First-principles data

| crystal | symmetry | system | method | band gap in RPBE [eV] |
|---|---|---|---|---|
| AcNiSb | P63/mmc | compare: mixture | RPBE | 0.00 |